Crystal; Symmetry; Functional; Lowest optical phonon at the zone centre (negative if imaginary) [cm⁻¹]
ZrPtPdAu; Pmmm; DFT (PBEsol); 82.25